{"compound": "MgO", "space_group": "Fm-3m", "system": "interstitial F", "method": "DD-RSH-CAM", "F–Mg nearest-neighbour bond length for charge -1 [Å]": 1.87}